DFT results

Calculations on La on Ti's site (1.0 Å outside the electrode's outer plane; nearest its centre are La at 0.0 Å, O at 2.3 Å and N at 2.4 Å) in a stack of m-HfO2(010) with TiN(001) top and bottom electrodes with PBEsol on r2SCAN geometries (remark: atoms' shifts narrowly missed their lab check; one small model of the interface; the stack has a lower, rebuilt form; includes a wider rearrangement of the stack) yield an initial-state O 1s binding-energy shift caused by the defect (one atom 2.3 Å from the defect's centre) of 0.28 eV, an initial-state N 1s binding-energy shift caused by the defect (mean over 2 atoms 2.4 Å from the defect's centre) of -0.44 eV, an initial-state N 1s binding-energy shift caused by the defect (mean over 2 atoms 2.5 Å from the defect's centre) of -0.39 eV, an initial-state O 1s binding-energy shift caused by the defect (one atom 3.0 Å from the defect's centre) of 0.36 eV, an initial-state Ti 2p binding-energy shift caused by the defect (mean over 3 atoms 3.1 Å from the defect's centre) of -0.09 eV and an initial-state O 1s binding-energy shift caused by the defect (one atom 3.1 Å from the defect's centre, the lower in value of 2 sorts there) of -0.08 eV.
With PBEsol on HSE06 geometries, we obtain for an O vacancy with added N (charge +5; 0.9 Å into the amorphous InGaZnO4 from the interface; nearest its centre are N at 0.0 Å, O at 1.2 Å and O at 1.3 Å) in a stack of amorphous SiO2 on an amorphous InGaZnO4 substrate (remark: atoms' shifts narrowly missed their lab check; one small model of the interface; includes a wider rearrangement of the stack; an unsure alignment; atoms move off their sites) an initial-state O 1s binding-energy shift caused by the defect (one atom 3.7 Å from the defect's centre) of 1.55 eV, an initial-state In 3d binding-energy shift caused by the defect (one atom 3.8 Å from the defect's centre) of 1.27 eV, an initial-state Ga 2p binding-energy shift caused by the defect (one atom 3.8 Å from the defect's centre) of 0.24 eV and an initial-state O 1s binding-energy shift caused by the defect (one atom 3.8 Å from the defect's centre) of 1.69 eV.
With PBEsol on HSE06 geometries, we obtain for a regular As-As bond with added F (charge -1; 0.2 Å into the In0.5Ga0.5As from the interface; nearest its centre are F at 2.2 Å, Ga at 3.1 Å and Al at 3.3 Å) in a stack of Al2O3 film on the As-terminated In0.5Ga0.5As(001) substrate (remark: atoms' shifts narrowly missed their lab check; one small model of the interface; the alloy is an ordered stand-in; the passivant doesn't stay bonded at the defect) an initial-state O 1s binding-energy shift caused by the defect (one atom 4.0 Å from the defect's centre) of -0.38 eV, an initial-state As 3d binding-energy shift caused by the defect (one atom 4.1 Å from the defect's centre) of -0.42 eV, an initial-state O 1s binding-energy shift caused by the defect (one atom 4.2 Å from the defect's centre) of -1.02 eV, an initial-state Ga 2p binding-energy shift caused by the defect (one atom 4.3 Å from the defect's centre) of -0.21 eV, an initial-state Al 2p binding-energy shift caused by the defect (one atom 4.7 Å from the defect's centre) of -0.59 eV and an initial-state O 1s binding-energy shift caused by the defect (one atom 4.8 Å from the defect's centre) of -0.07 eV.
Calculations on an O vacancy (charge 0; 0.1 Å into the amorphous Al2O3 from the interface; nearest its centre are Al at 1.7 Å, Zr at 2.1 Å and Zr at 2.2 Å) in a stack of amorphous ZrO2 on an amorphous Al2O3 substrate with PBEsol on HSE06 geometries (remark: atoms' shifts narrowly missed their lab check; one small model of the interface) yield an initial-state O 1s binding-energy shift caused by the defect (one atom 2.9 Å from the defect's centre, the higher in value of 2 sorts there) of 0.05 eV, an initial-state O 1s binding-energy shift caused by the defect (one atom 3.0 Å from the defect's centre, the lower in value of 2 sorts there) of -0.10 eV, an initial-state O 1s binding-energy shift caused by the defect (mean over 2 atoms 3.0 Å from the defect's centre, the higher in value of 2 sorts there) of 0.00 eV, an initial-state O 1s binding-energy shift caused by the defect (one atom 3.2 Å from the defect's centre) of -0.01 eV, an initial-state O 1s binding-energy shift caused by the defect (one atom 3.3 Å from the defect's centre) of -0.16 eV and an initial-state O 1s binding-energy shift caused by the defect (mean over 2 atoms 3.4 Å from the defect's centre) of 0.00 eV.
Calculations on interstitial O (1.2 Å outside the electrode's outer plane; nearest its centre are O at 0.0 Å, Al at 1.8 Å and Hf at 2.0 Å) in a stack of amorphous HfO2 layer between (001)-oriented Ti3AlC electrodes with PBEsol on r2SCAN geometries (remark: atoms' shifts narrowly missed their lab check; one small model of the interface; includes a wider rearrangement of the stack; the stack's own moments are left out) yield an initial-state O 1s binding-energy shift caused by the defect (one atom 2.9 Å from the defect's centre, the lower in value of 2 sorts there) of -0.49 eV, an initial-state O 1s binding-energy shift caused by the defect (one atom 2.9 Å from the defect's centre, the higher in value of 2 sorts there) of -0.11 eV, an initial-state Al 2p binding-energy shift caused by the defect (one atom 3.4 Å from the defect's centre) of -0.12 eV, an initial-state Hf 4f binding-energy shift caused by the defect (one atom 3.5 Å from the defect's centre) of -0.09 eV, an initial-state Ti 2p binding-energy shift caused by the defect (one atom 3.6 Å from the defect's centre) of -0.04 eV and an initial-state O 1s binding-energy shift caused by the defect (one atom 3.6 Å from the defect's centre) of 0.14 eV.
With PBEsol on HSE06 geometries, we obtain for N on C's site with added H (charge +2; 0.5 Å into the 4H-SiC from the interface; nearest its centre are Si at 1.0 Å, O at 1.1 Å and H at 1.8 Å) in a stack of SiO2 film on (11-20)-oriented 4H-SiC (remark: atoms' shifts narrowly missed their lab check; one small model of the interface) an initial-state O 1s binding-energy shift caused by the defect (one atom 3.7 Å from the defect's centre) of 1.27 eV, an initial-state O 1s binding-energy shift caused by the defect (one atom 3.8 Å from the defect's centre) of 1.05 eV, an initial-state C 1s binding-energy shift caused by the defect (one atom 4.2 Å from the defect's centre) of 0.91 eV, an initial-state C 1s binding-energy shift caused by the defect (one atom 4.3 Å from the defect's centre) of 0.92 eV and an initial-state O 1s binding-energy shift caused by the defect (one atom 4.6 Å from the defect's centre) of 0.83 eV.
Calculations on interstitial O (charge 0; 3.4 Å into the amorphous HfO2 from the interface; nearest its centre are O at 0.0 Å, O at 1.4 Å and Hf at 2.2 Å) in a stack of amorphous HfO2 on an amorphous SiO2 substrate with PBEsol on HSE06 geometries (remark: atoms' shifts narrowly missed their lab check; one small model of the interface) yield an initial-state O 1s binding-energy shift caused by the defect (one atom 3.6 Å from the defect's centre) of -0.02 eV and an initial-state O 1s binding-energy shift caused by the defect (one atom 3.8 Å from the defect's centre) of -0.06 eV.
With PBEsol on HSE06 geometries, we obtain for a Ge dangling bond (backed by three Ge) with added F (charge 0; at the interface; nearest its centre are F at 0.9 Å, Ge at 0.9 Å and Ge at 2.7 Å) in a stack of HfO2/Ge(001) interface (remark: atoms' shifts narrowly missed their lab check; one small model of the interface) an initial-state O 1s binding-energy shift caused by the defect (one atom 3.5 Å from the defect's centre, the higher in value of 2 sorts there) of 0.01 eV, an initial-state Ge 2p binding-energy shift caused by the defect (one atom 3.5 Å from the defect's centre) of 0.01 eV, an initial-state O 1s binding-energy shift caused by the defect (one atom 3.6 Å from the defect's centre) of -0.09 eV, an initial-state O 1s binding-energy shift caused by the defect (one atom 3.7 Å from the defect's centre) of -0.08 eV, an initial-state O 1s binding-energy shift caused by the defect (one atom 3.8 Å from the defect's centre, the lower in value of 2 sorts there) of -0.02 eV and an initial-state O 1s binding-energy shift caused by the defect (one atom 3.8 Å from the defect's centre, the higher in value of 2 sorts there) of 0.11 eV.
Calculations on an O vacancy with added N (charge +1; 5.3 Å into the amorphous Al2O3 from the interface; nearest its centre are N at 0.0 Å, O at 1.5 Å and Al at 1.9 Å) in a stack of amorphous Al2O3 on an amorphous InGaZn4O7 substrate with PBEsol on HSE06 geometries (remark: atoms' shifts narrowly missed their lab check; one small model of the interface) yield an initial-state O 1s binding-energy shift caused by the defect (one atom 1.5 Å from the defect's centre) of 2.52 eV, an initial-state Al 2p binding-energy shift caused by the defect (one atom 1.9 Å from the defect's centre, the lower in value of 2 sorts there) of 0.18 eV, an initial-state Al 2p binding-energy shift caused by the defect (one atom 1.9 Å from the defect's centre, the higher in value of 2 sorts there) of 0.47 eV, an initial-state Al 2p binding-energy shift caused by the defect (one atom 2.0 Å from the defect's centre) of 0.03 eV, an initial-state O 1s binding-energy shift caused by the defect (one atom 2.6 Å from the defect's centre) of 0.18 eV and an initial-state Al 2p binding-energy shift caused by the defect (one atom 2.7 Å from the defect's centre) of 0.27 eV.
Calculations on an O vacancy with added N (charge +5; 1.0 Å into the amorphous SiO2 from the interface; nearest its centre are N at 0.0 Å, O at 1.2 Å and O at 1.3 Å) in a stack of orthorhombic Hf0.5Zr0.5O2(100) film on an amorphous SiO2 substrate with PBEsol on HSE06 geometries (remark: atoms' shifts narrowly missed their lab check; one small model of the interface; the alloy is an ordered stand-in; includes a wider rearrangement of the stack; atoms move off their sites; the passivant doesn't stay bonded at the defect) yield an initial-state O 1s binding-energy shift caused by the defect (one atom 3.1 Å from the defect's centre, the lower in value of 2 sorts there) of 0.98 eV, an initial-state O 1s binding-energy shift caused by the defect (one atom 3.1 Å from the defect's centre, the higher in value of 2 sorts there) of 1.74 eV, an initial-state O 1s binding-energy shift caused by the defect (one atom 3.3 Å from the defect's centre) of 1.10 eV, an initial-state Zr 3d binding-energy shift caused by the defect (one atom 3.3 Å from the defect's centre) of 1.13 eV, an initial-state Hf 4f binding-energy shift caused by the defect (one atom 3.3 Å from the defect's centre) of 0.99 eV and an initial-state Si 2p binding-energy shift caused by the defect (one atom 3.3 Å from the defect's centre) of 1.26 eV.
With PBEsol on HSE06 geometries, we obtain for a Si dangling bond (backed by two Si and one O) with P in place of the Si (charge 0; 0.3 Å into the Si from the Si/SiO2 interface at the channel's lower face; nearest its centre are P at 0.0 Å, O at 1.7 Å and Si at 2.3 Å) in a stack of La-incorporated HfO2/SiO2 on Si(001) (remark: atoms' shifts narrowly missed their lab check; one small model of the interface) an initial-state O 1s binding-energy shift caused by the defect (one atom 1.7 Å from the defect's centre) of 0.38 eV, an initial-state Si 2p binding-energy shift caused by the defect (mean over 2 atoms 2.3 Å from the defect's centre) of 0.27 eV, an initial-state Si 2p binding-energy shift caused by the defect (one atom 3.2 Å from the defect's centre) of 0.11 eV, an initial-state Si 2p binding-energy shift caused by the defect (mean over 2 atoms 3.8 Å from the defect's centre, the lower in value of 2 sorts there) of -0.02 eV, an initial-state Si 2p binding-energy shift caused by the defect (one atom 3.8 Å from the defect's centre, the higher in value of 2 sorts there) of 0.04 eV and an initial-state Si 2p binding-energy shift caused by the defect (mean over 3 atoms 4.0 Å from the defect's centre) of 0.03 eV.